protolytic elimination of CH4 from Ti(CH3)Cl3 + N2H4 to form Ti(NH2NH)Cl3 in the gas phase by CCSD(T)//ωB97X-D3(BJ) (remark: the same calculation in ωB97M-V missed its lab check on transition metals' reaction enthalpies) -> ΔH_r(T = 298 K) -158.8 kJ mol⁻¹
amorphous gallium-zinc oxide (1:5 Ga:Zn), Ga atom (bonded to 4 O; 2.92 Å from the defect) at interstitial H (charge +1; as a hydroxyl; nearest metals Zn at 2.3 Å, Zn at 2.3 Å, Zn at 2.4 Å, Zn at 2.6 Å and Zn at 2.9 Å) by HSE06 on r²SCAN geometries (remark: such values missed their lab check; a learned potential made the glass) -> ⁷¹Ga QCC (C_Q) 15.8 MHz
SiO2 on Si0.75Ge0.25(001) strained to Si, Si dangling bond (backed by two Si and one Ge, a model of the Pb1 centre) near the interface, 1.0 Å into the Si0.75Ge0.25 from interface 1, total charge 0, reaction: Si-Cl + H2O → Si-OH + HCl by HISS + transition-state theory with a kT/h prefactor (remark: one path at one site in one model; not checked against measurements) -> common logarithm of the forward rate coefficient in s⁻¹, with zero-point correction, at 125 °C -3.6, common logarithm of the forward rate coefficient in s⁻¹, with zero-point correction, at 400 °C 3.4, log10 k_r (s⁻¹, ZPE-corrected, T = 125 °C) 1.9, log10 k_r (s⁻¹, ZPE-corrected, T = 400 °C) 6.6
a-HfO2/a-InGaZnO4 stack, O atom (bonded to 2 Ga at 1.81 to 1.82 Å with an angle of 110°; 3.7 Å from the defect's centre; 4.4 Å into the amorphous InGaZnO4 from the interface) at a Ga vacancy with added 2 H (charge -1; 4.0 Å into the amorphous InGaZnO4 from the interface) in a stack by r²SCAN ΔSCF on HSE06 geometries (remark: atoms' shifts narrowly missed their lab check; one small model of the interface; includes a wider rearrangement of the stack; the passivant doesn't stay bonded at the defect) -> O 1s core-level shift (CLS) referenced to the same atom in the defect-free cell -0.72 eV
Al3Sc in Pm-3m, Re_{Sc} by RPBE on r²SCAN geometries (remark: not checked against measurements) -> solution energy of Re relative to bulk Re and bulk Sc 2.42 eV
Mo in Im-3m, magnesium impurity atom on the (110) facet, one terrace-adsorbed Mg atom per 8.1 Å of ledge, on an unreconstructed vicinal (5 4 -1) face with ledges along [1-11] and terraces 11.5 Å across by DFT-PBEsol -> height relative to the unrelaxed terrace 2.16 angstrom, nearest Mg–Mo separation 2.77 angstrom
β-SiC, Pt_{Si}, 3C polytype, charge -1, spin 3/2, about Td symmetry, nucleus: C with 4 Si at 1.87 to 1.90 Å, 4.77 Å from the atom with the most spin, mean of 12 alike by DFT-HSE06 -> ¹³C hyperfine tensor eigenvalue with the smallest absolute value 6.31 MHz, A(¹³C) principal value (second largest in magnitude) 6.32 MHz, ¹³C hyperfine principal value A_zz (largest in magnitude) 8.93 MHz, core contribution to A_iso(¹³C) -0.70 MHz
the reaction Ti(CH3CH(CH3)O)4* → Ti(CH3CH(CH2)O)(CH3CH(CH3)O)3* + H* on Si/Ti-terminated Ti5Si3(0001) by r²SCAN+rVV10//rev-vdW-DF2 (remark: the same calculation in rev-vdW-DF2 missed its lab check; run without spin, with rev-vdW-DF2's change with spin added; the program warned about an electronic state) -> activation barrier relative to the adsorbed reactant 0.89 eV, apparent activation energy relative to the gas-phase reactant -3.19 eV
short-circuited TiN(111)/wz-Al0.67Sc0.33N(0001)/TiN(111) heterostructure with each electrode terminated by its Ti plane, 8 cation planes thick, ordered alloy with zigzag chains of the rarer cation, rock-salt TiN strained to fit the film, abrupt single-domain model, with Al in place of all the outermost cations at its top interface, polarized away from the top interface by RPBE on r²SCAN+rVV10 geometries (remark: not checked against measurements; the electrode is strained by up to 5.6%) -> change in electron barrier height at the top interface relative to the stoichiometric interface -0.04 eV
single Sb adatom at a close-packed step on vicinal Ni(100) by transition-state theory on r²SCAN+rVV10 with RPBE's prefactor (remark: this method missed its lab check on barriers; the prefactor is assumed, and may be tenfold off) -> exchange rate per path for step descent at 25 °C 5.7e-05 s⁻¹, exchange rate per path for step descent at 100 °C 0.13 s⁻¹, exchange rate per path for step descent at 250 °C 810 s⁻¹, exchange rate per path for step descent at 400 °C 100000 s⁻¹
diamond cubic Si in Fd-3m, Bi on Si's site next to Bi on Si's site, net spin 1 μB at charge +1 and 0 μB at charge 0 by r²SCAN + one-dimensional multiphonon theory with HSE06 coupling (remark: one charge is never the lowest (negative U); it has rearranged away from the named sites; the pair isn't bound at some charges; one vibration describes it poorly; from an extrapolated curve; such values missed their lab check badly, and real capture can be far faster) -> σ_p (direct multiphonon, 300 K, q = 0) 5.8e-17 cm²
t-phase ZrO2 (space group P42/nmc) with 6.25 cation% Mg and 12.5 cation% Nb, zero stress, one Zr26Nb4Mg2O64 special quasirandom structure (SQS) by HSE06 on r²SCAN+rVV10 geometries (remark: the same calculation in r2SCAN+rVV10 missed its lab check) -> ΔE relative to the polar Pca2_1 phase 22.5 meV per formula unit
amorphous hydrogenated carbon (a-C:H) containing 36 at.% hydrogen (C96H54 model), reaction C=C + NH3 → C(NH2)-CH of one molecule with one C=C bond, at one 1.34 Å bond picked as typical, with the attacked C bonded to 1 H and 2 C, and the double bond's other C to 3 C at angles of 117° and 126° to the bond by r²SCAN on r²SCAN+rVV10 geometries (remark: not checked against measurements; the glass is a bond-switching model) -> E(pre-reaction complex) − E(empty glass) − E(free molecule) 0.91 eV
Al(CH3CH(CH2)CH3)3 adsorbed on Al/Cu-terminated θ-CuAl2(101) by optB88-vdW//rev-vdW-DF2 (remark: the same calculation in rev-vdW-DF2 missed its lab check; some starts fell apart, so it may be short-lived) -> adsorption energy, with more negative values meaning stronger binding -1.31 eV, formation energy relative to Al(s), CH4(g) and H2(g) 6.27 eV
O_i near the SiO2/Si-strained Si0.5Ge0.5(001) interface, Si0.5Ge0.5 side of interface 2 at 0.9 Å, 1 Ge + 1 Si bonded (q = 0) and 2 Si bonded (q = -2) by HISS (remark: one site in one model; its rebonding leaves an atom further out short of a bond; its depth differs with its charge; the same calculation in HSE06 missed its lab check) -> effective electron correlation energy, U_eff, of the defect in charge state -1 -0.98 eV
Sn atom inserted into amorphous Si2N2O, Fermi energy at midgap by DFT-r2SCAN (remark: not checked against measurements; a learned potential made the glass; no lower charge was tried; the guest binds to a flaw of the glass in some cells) -> stable charge state q 0.00 e
amorphous gallium zinc oxide (5:1 Ga:Zn) with one O replaced by N, O site, d(Ga–O) = 1.84, 1.88, 1.90 Å in the defect-free cell by DD-PBE0 (remark: a learned potential made the glass; not checked against measurements, and a related check on crystals missed; a single hole may be bound too weakly; one site in one model) -> (0/+1) defect level below the bottom of the conduction band 2.62 eV, (−1/0) defect level below the bottom of the conduction band 1.93 eV, (0/+1) defect level above the top of the valence band 2.09 eV, (−1/0) defect level above the top of the valence band 2.78 eV
Ru(10-10) slab with a single H-for-Ru substitution at 3.0 Å depth, H relaxed to one side of the vacancy, including the energy of vacancy formation by rev-vdW-DF2 (remark: this method missed its lab check on pure metals) -> E_sub(H_Ru), references ½ H2 gas and solid Ru 2.55 eV, segregation energy relative to the equivalent site 4.6 Å below the surface (negative if this site is favored) -0.01 eV
reaction CH3C(O)O* + O* → CH2C(O)O* + OH* on the Rh(100) surface by r²SCAN+rVV10//rev-vdW-DF2 (remark: not checked against measurements) -> surface reaction energy ΔE, each adsorbate in its own cell -0.19 eV
polar Pca2_1 ZrO2(001) slab between the W faces of two WN(0001) electrodes shorted together, 8-cation-layer monodomain film, abrupt interfaces, NiAs-type WN electrodes strained to match, cubic fluorite as the polarization reference by self-consistent HSE06 on r²SCAN+rVV10 geometries (remark: not checked against measurements; the electrode is strained by up to 6.8%; a hybrid is unreliable in the metal) -> out-of-plane electric field in the film (negative when opposite to the polarization) 1.3 MV/cm
Nb_Hf-doped HfS2 (P-3m1) at 2.08% site fraction, 3.1×10²⁰ Nb/cm³, bulk layered crystal, periodic array of neutral dopants, at the undoped r2SCAN+rVV10 lattice, site symmetry 2/m, no spin-orbit coupling by r²SCAN on r²SCAN+rVV10 geometries (remark: not checked against measurements; another form is close in energy, and other methods may prefer it) -> conduction band velocity normalized to the undoped band's at the level one electron per dopant would reach (corrected for the dopant array's band folding) 0.99, Bloch spectral weight of the unfolded CB where E_F would lie if each dopant donated one electron 89 %, proportion of conduction-band wavefunction weight on Nb sites at E_F assuming one electron per dopant 3.4 %, contribution of the replaced host atom to the conduction band before doping, at the Fermi level for one electron per dopant 1.7 %
monoclinic (P21/c) Hf0.5Zr0.5O2 with Sn on 6.25% of the cation sites, clamped to the polar phase's (001) plane at +2% biaxial strain, in its own lowest orientation, one quasi-random Hf15Zr15Sn2O64 cell by HSE06 on r²SCAN+rVV10 geometries (remark: not checked against measurements) -> ΔE vs. polar Pca21 film -88.2 meV per formula unit
wurtzite GaN in P63mc, Fe_{Ga}-Li_{Ga} associate, charge -2, spin 5/2, about Cs symmetry, nucleus: Ga with 4 N at 1.93 to 1.96 Å, 3.18 Å from the atom with the most spin, mean of 2 alike by PBEsol on HSE06 geometries -> e²qQ/h for ⁶⁹Ga -6.09 MHz, net unpaired spin inside the atomic Voronoi polyhedron 0.013 electrons
thermal ALD of Co on Co(0001) from CoH(PF3)4, then HCOOH, doses: 10 Pa for 2 s then 100 Pa for 10 s, with 5 s purges by a mean-field microkinetic model on optB88-vdW//rev-vdW-DF2 (worse than guessing on published processes) (remark: this model missed its lab check; unlimited, CVD-like growth from an endless supply of gas, with solid Co2P favoured; not yet steady) -> net Co deposition per ALD cycle at 200 °C 1.2 atoms/nm²
rock salt MgO, Li_{Mg}-Ti_{Mg} associate, charge 0, spin 1/2, about Cs symmetry, nucleus: O with 1 Ti at 2.09 Å and 5 Mg at 2.12 to 2.13 Å, 2.09 Å from the atom with the most spin, mean of 2 alike by DFT-HSE06 -> ¹⁷O Fermi contact term 0.90 MHz, axial component of the ¹⁷O hyperfine tensor, (A∥ − A_iso)/2 -3.95 MHz, ¹⁷O nuclear quadrupole coupling e²Qq/h 0.81 MHz, η_EFG 0.70, net unpaired spin inside the atomic Voronoi polyhedron 0.027 electrons, spin-up minus spin-down p occupation in the atom's PAW sphere 0.009 electrons
wurtzite AlN, Hf_{Al}-V_{N} associate, charge -1, spin 1/2, about C1 symmetry, nucleus: Al with 4 N at 1.87 to 1.90 Å, 3.32 Å from the atom with the most spin by DFT-HSE06 -> ²⁷Al nuclear quadrupole coupling constant (NQCC) 1.85 MHz, η_EFG 0.57, net unpaired spin inside the atomic Voronoi polyhedron 0.002 electrons, s-orbital spin population in the atom's PAW sphere 0.001 electrons, spin-up minus spin-down p occupation in the atom's PAW sphere 0.001 electrons
oxygen vacancy (V_O) in the vicinity of the SiO2/Si(001) interface, 0.1 Å into the Si from interface 1, total charge +1, reaction: Si-H-Si → Si-Si + H on a nearby anion by HISS (remark: one path at one site in one model; the products have a lower arrangement; not checked against measurements) -> reaction energy, ΔE 0.73 eV
hydroxylated alpha-Al2O3 (0001) carrying 15.3 × 10¹⁴ bridging OH/cm², band of the O-H stretch of hydrogen-bonded OH bonded to two Al and Ti (the lower in wavenumber of 2 such; one mode per cell) at the reacting site after the step O-SiMe3* + TiCl4 → O-TiCl3* + SiMe3Cl (earlier: SiMe3(NMe2) binds at O-H and loses NMe2 as HNMe2), lateral cell size 1.4 nm² by DFT-PBEsol (remark: the product may have lower forms) -> average length of the bonds undergoing the stretching vibration 1.000 angstrom
the reaction Hf(NH2)I* → HfI* + NH2* on Hf/N-terminated HfN(100) by optB88-vdW//rev-vdW-DF2 (remark: the same calculation in rev-vdW-DF2 missed its lab check) -> activation barrier relative to the adsorbed reactant 1.52 eV
hexagonal BN, Be_{B}-C_{N} associate, at the measured lattice, charge +1, spin 1/2, about Cs symmetry, nucleus: C with 2 B at 1.53 Å and 1 Be at 1.75 Å, part of the defect, 2.59 Å from the atom with the most spin by PBEsol on HSE06 geometries -> isotropic ¹³C hyperfine coupling constant 5.53 MHz, ¹³C anisotropic hyperfine parameter b (A∥ = a + 2b) -11.4 MHz, net unpaired spin inside the atomic Voronoi polyhedron -0.042 electrons
bare tetragonal SrTiO3(001), SrO-ended, ordered monolayer of the carboxylic acid C19H38O2 (R-COOH → RCOO* + H*, R = octadecyl, H* on a surface anion), 4.95 molecules/nm², 3 per cell by optB88-vdW on rev-vdW-DF2 geometries (remark: not checked against measurements) -> SAM formation energy per molecule vs the unfunctionalized surface and gas-phase precursor (negative if exothermic) -4.21 eV
hydroxylated (101) face of α-cristobalite SiO2 with 4.9 OH nm⁻² present as single silanols, band of the O-H stretch of OH bonded to Hf (the highest in wavenumber of 3 such; one mode per cell) at the reacting site before the step Hf-O-H* + SiMe3(NMe2) → Hf-O-SiMe3* + HNMe2 (earlier: HfCl4 binds at O-H and loses Cl as HCl, then H2O replaces the grafted group's Cl with OH, releasing HCl (three times)), lateral cell size 1.6 nm² by rev-vdW-DF2 -> average length of the bonds undergoing the stretching vibration 0.964 angstrom